When the 119Sn Mössbauer resonance in Pd3Sn2S2 (I2_13, No. 199) is calculated with r2SCAN, the Sn isomer shift relative to CaSnO3 or SnO2 is 2.78 mm/s, the quadrupolar splitting for Sn is -1.46 mm/s, the main component V_zz of the EFG tensor at Sn is 17.6 ×10²¹ V/m² and the electric field gradient asymmetry η at the tin nucleus is 0.00. We ran r2SCAN on the 119Sn Mössbauer resonance in Mg8Sn2Bi (C2/m, No. 12) and found that its Sn isomer shift relative to CaSnO3 or SnO2 is 2.10 mm/s, its quadrupolar splitting for Sn is 0.58 mm/s, its main component V_zz of the EFG tensor at Sn is -6.33 ×10²¹ V/m² and its electric field gradient asymmetry η at the tin nucleus is 0.83. When the 119Sn Mössbauer resonance in La3IrPt2Sn3 (P-62m, No. 189) is calculated with r2SCAN, the Sn isomer shift relative to CaSnO3 or SnO2 is 1.76 mm/s, the quadrupolar splitting for Sn is 0.82 mm/s, the main component V_zz of the EFG tensor at Sn is -9.30 ×10²¹ V/m² and the electric field gradient asymmetry η at the tin nucleus is 0.63. When the 119Sn Mössbauer resonance in Hf3Cu4Sn2 (P-62m, No. 189) is calculated with r2SCAN, the Sn isomer shift relative to CaSnO3 or SnO2 is 1.61 mm/s, the quadrupolar splitting for Sn is 0.60 mm/s, the main component V_zz of the EFG tensor at Sn is -7.23 ×10²¹ V/m² and the electric field gradient asymmetry η at the tin nucleus is 0.00.